Ba2Sn2Bi (space group Cmmm) by r2SCAN+rVV10 => density 6.62 g/cm³, energy above competing phases 36 meV/atom, cohesive energy 3.63 eV/atom, states at Fermi level 0.32 per eV per atom